Task: estimate the DFT-r2SCAN result for the (010) surface of Ba24Sb7H(BO3)8 (Cm).
Answer: vacuum work function 3.17 eV

Task: estimate the r2SCAN+rVV10 result for LiSrCaAlO4 (P21).
Answer: net spin moment 0.00 Bohr magnetons per atom